Simulation summary

Q: What does MS1 give for molybdenum phosphide (#194)?
A: The formation energy per atom is -0.50 eV per atom.

Q: What does PBEsol give for CN2Nb2Ta (#38)?
A: The bulk elastic modulus is 327 GPa.

Task: estimate the r2SCAN result for CsRb2NbSe3Te (Cm).
Answer: calculated direct gap E_g,dir 2.117 eV

Q: What does HSE06 give for aluminum monoxycarbide (#122)?
A: The calculated direct gap E_g,dir is 3.276 eV.